First-principles data

crystal  system  functional  remark  final kinetic energy of the scattered Ar atom [eV]  scattered Ar energy normalized to its incident energy [%]  angle between the outgoing direction of the reflected Ar and the surface normal [deg]  deflection angle of the reflected Ar from its incoming direction [deg]
graphite(0001)  one impact of a neutral 48 eV Ar atom, incident along the normal, aimed at a point 0.1 Å from the highest C atom, on a line that passes 0.10 Å from C at the top and 1.36 Å from C at the top, slab at 0 K  r²SCAN molecular dynamics  not checked against measurements; one trajectory, not a mean  5.71  11.9  3  177